Simulation summary

According to HISS, Sb incorporated on the Si sublattice (4-fold site) in Ca₂Ni₄AlSi₃ (C222, no. 21) (substituted fraction x = 1/9) (remark: doubtful: it relaxed to a cell whose proportions differ from the given one's by over 8%) has a density of states within about 0.4 eV of the Fermi level of 0.362 states/eV per atom.
According to DFT-PBEsol, Co incorporated on the Ni sublattice in Y₂NiAl₄Si₂ (C2/m, no. 12) (substituted fraction x = 1/4) has a density of states within about 0.4 eV of the Fermi level of 0.314 states/eV per atom.
At the r2SCAN+rVV10 level, Si incorporated on the Pt sublattice in Pt₂Al₃ (P3̄m1, no. 164) (substituted fraction x = 1/18) shows a density of states within about 0.4 eV of the Fermi level of 0.161 states/eV per atom.
At the optB88-vdW level, a neutral Sr vacancy defect (next to 3 Ag and 2 Pd) in Sr₇Pd₂Ag₂ (Imm2, no. 44) (33 atoms/cell) (remark: doubtful: a label or description may not fit the structure that was computed) shows a density of states within about 0.4 eV of the Fermi level of 0.572 states/eV per atom.
According to SCAN+rVV10, CoSn₂ (I4/mcm, no. 140) has a density of states within about 0.4 eV of the Fermi level of 0.487 states/eV per atom.
According to r2SCAN+SOC, Pb incorporated on the Al sublattice in Ti₂Al (I4/mmm, no. 139) (substituted fraction x = 1/9) has a density of states within about 0.4 eV of the Fermi level of 0.867 states/eV per atom.
At the DFT-PBEsol level, Hf substituting for Ta (14-fold site) in Ta4Mo3 (I4/mmm) (1 in 20) shows a density of states within about 0.4 eV of the Fermi level of 0.890 states/eV per atom.
According to optB88-vdW, Bi incorporated on the Zr sublattice in ordered Zr₀.₅Ti₀.₅Te₂ (P2/m, no. 10) (substituted fraction x = 1/4) has a density of states within about 0.4 eV of the Fermi level of 0.386 states/eV per atom.
At the rev-vdW-DF2 level, a neutral Si-on-Mo antisite in MoSi2C3 (P63mc) (48-atom cell) shows a density of states within about 0.4 eV of the Fermi level of 0.308 states/eV per atom.
At the DFT-PBEsol level, Ag incorporated on the Zn sublattice in Sc₂Cu₂Zn (P4/mbm, no. 127) (substituted fraction x = 1/6) shows a density of states within about 0.4 eV of the Fermi level of 0.802 states/eV per atom.
At the DFT-PBEsol level, K substituting for Sr in BaSrAl4 (F-43m) (1 in 4) shows a density of states within about 0.4 eV of the Fermi level of 0.520 states/eV per atom.
At the DFT-HSE06 level, a neutral Ge vacancy (12-fold site) in Hf10Ge7 (P-31m) (34-atom cell) shows a density of states within about 0.4 eV of the Fermi level of 0.494 states/eV per atom.
According to DFT-HSE06, Zr incorporated on the Ti sublattice in Ti₂O₃ (Immm, no. 71) (doped with 25% zirconium) (remark: doubtful: it relaxed to a cell whose proportions differ from the given one's by over 8%) has a density of states within about 0.4 eV of the Fermi level of 0.088 states/eV per atom.
At the r2SCAN+rVV10 level, Pt substituting for Au (next to 3 Au) in La2Au3Cu (Pmm2) (1 in 12) shows a density of states within about 0.4 eV of the Fermi level of 0.652 states/eV per atom.
According to DFT-r2SCAN, ZrTiN (Pmn2₁, no. 31) has a density of states within about 0.4 eV of the Fermi level of 0.489 states/eV per atom.
At the DFT-r2SCAN level, Zr₅C₄N (C2/m, no. 12) shows a density of states within about 0.4 eV of the Fermi level of 0.160 states/eV per atom.
According to SG4, AgAu₇CuSn₂ (Cm, no. 8) has a density of states within about 0.4 eV of the Fermi level of 0.326 states/eV per atom.
According to DFT-r2SCAN, BaIr₂PdGa₄ (R3̄m, no. 166) (remark: doubtful) has a density of states within about 0.4 eV of the Fermi level of 0.355 states/eV per atom.
At the MS2 level, P substituting for V (site 1 of 3) in V5S8 (C2/m) (20% P) shows a density of states within about 0.4 eV of the Fermi level of 0.257 states/eV per atom, a spin polarisation near the Fermi level of 64.93 %, a net spin moment of the cell of 7.008 μB and a largest spin moment on one atom of 1.641 μB.
According to DFT-HSE06, Cd₂Sn₂SeS₂Te (P4mm, no. 99) has a density of states within about 0.4 eV of the Fermi level of 0.090 states/eV per atom.
According to DFT-r2SCAN, a neutral Ti vacancy defect (site 3 of 3) in Ti₅Ru₂C₃ (R3̄m, no. 166) (40 atoms/cell) has a density of states within about 0.4 eV of the Fermi level of 0.489 states/eV per atom.
According to r2SCAN+rVV10, Zn incorporated on the Al sublattice in LaCo₄Al (P6̄m2, no. 187) (substituted fraction x = 1/6) has a density of states within about 0.4 eV of the Fermi level of 0.904 states/eV per atom, a spin polarisation near the Fermi level of -53.88 %, a net spin moment of the cell of 30.94 μB and a largest spin moment on one atom of 1.808 μB.
According to DFT-r2SCAN, Pt substituting for Ag (site 3 of 4) in Pd3Ag7 (P-1) (1 in 21) has a density of states within about 0.4 eV of the Fermi level of 0.288 states/eV per atom.
According to r2SCAN+rVV10, a neutral La self-interstitial in MgLa₂Rh₄Si₃ (P4̄m2, no. 115) (30 atoms/cell) has a density of states within about 0.4 eV of the Fermi level of 0.498 states/eV per atom.